Simulation summary

When an O atom (bonded to 1 In and 2 Ga; 3.72 Å from the defect) at an O vacancy (charge +2; the missing O was bonded to 1 In, 1 Ga and 1 Zn; nearest metals Zn at 2.3 Å, In at 3.3 Å, Ga at 3.3 Å and In at 3.6 Å) in underdense amorphous InGaZnO₄ of density 4.75 g/cm³ is calculated with r²SCAN (remark: such values missed their lab check; a learned potential made the glass), the nuclear quadrupole coupling constant C_Q of ¹⁷O is 5.39 MHz and the quadrupole asymmetry parameter η is 0.33.